Calculated properties

1. O₆UV₂ in P3̄1m: LDA+U maximum site-projected spin moment 1.389 μ_B
2. Al₅Ge in Cmmm, neutral B at an interstitial site, 36 atoms per supercell: DFT-LDA mean density of states in a window of roughly ±0.4 eV centred on EF 0.383 states/eV per atom
3. anticotunnite magnesium silicide(010), thickness t = 8.3 Å: vdW-DF2 mean density of states in a window of roughly ±0.2 eV centred on EF 0.101 states/eV per atom
4. HfV2O7 in Pa-3, H substituting for O (next to 2 V), 1 in 28: GGA-PBEsol calculated max. energy gap near EF 2.663 eV, calculated highest occupied to lowest unoccupied eigenvalue gap 0.000 eV
5. S₃SeSn₂ in P3m1: LAK calculated max. energy gap near EF 1.320 eV, calculated highest occupied to lowest unoccupied eigenvalue gap 1.320 eV
6. Ge₃MoSiW in Cm: vdW-DF3-opt2 (remark: doubtful: it includes the strain energy of another functional's geometry) enthalpy of formation -0.12 eV/atom
7. MnRu₂Sb in Fm3̄m, Sc substituting for Mn, 1 out of 8: PET-OMat-S (machine-learned potential) substitution energy -1.83 eV
8. HfTiAsP in P-3m1, (11-20) surface, 5.4 Å film: r²SCAN surface formation energy 1.72 J m-2
9. As₃Ga₅NP(010) in Imm2, thickness t = 7.6 Å: WC (remark: doubtful: it includes the strain energy of another functional's geometry) surface formation energy 0.68 J m-2
10. S₄Se₂Sn₃, P substituting for Se in a sheet, dopant: P, 25%: PBEsol+D3 (remark: doubtful) net spin magnetic moment per cell 0.328 μ_B, maximum site-projected spin moment 0.052 μ_B
11. AuBaMg in P6̄m2, K substituting for Ba, 1 out of 8: PET-MAD-S 1.6 (machine-learned potential) substitution energy 0.99 eV
12. MgSn4Te5 in C2/m, neutral Te vacancy (site 1 of 3), 30-atom cell, from the pure elements: GGA-PBEsol E_f 2.09 eV
13. C₃Si₄Sn₃ in Cm, neutral Si vacancy (next to 3 Si), 30 atoms per supercell: N12 mean density of states in a window of roughly ±0.4 eV centred on EF 0.246 states/eV per atom
14. tetragonal WO3 in P4/ncc, Pd substituting for W, 1 in 8: HSE (remark: doubtful: it includes the strain energy of another functional's geometry) substitution energy 12.20 eV
15. Mg₂O₅W in Cmcm, F substituting for O (3-fold site), 1 out of 30: HSE a-axis length 3.802 Å, b lattice parameter 10.08 Å, c-axis lattice parameter 10.02 Å, avg. dopant–NN distance (3 neighbors) 2.058 Å, change in average atomic volume 0.186 %
16. CsNiBr₃ (cesium nickel bromide) in P6₃/mmc, neutral H at an interstitial site, 30 atoms per supercell: r²SCAN greatest distance moved by any host atom 0.467 Å